Simulation summary

At the PBEsol+DMFT level, a neutral Se vacancy defect (Va_Se) (next to 1 Fe and 2 V) in V3FeGaSe8 (vanadium iron gallium selenide) (R3m) (26-atom supercell) (remark: doubtful: the cells may differ in a second way, such as a distortion that only some of them made, so their differences needn't come from the stated change) shows a largest long-lived d-shell local moment in the paramagnetic state of 2.459 μB and a max. d-shell μ_inst of 2.768 μB. At the PBEsol+DMFT level, a neutral Ca vacancy defect (Vac_Ca) in CaRhAsF (P4/nmm) (32-atom supercell) shows a largest long-lived d-shell local moment in the paramagnetic state of 0.074 μB and a max. d-shell μ_inst of 1.179 μB.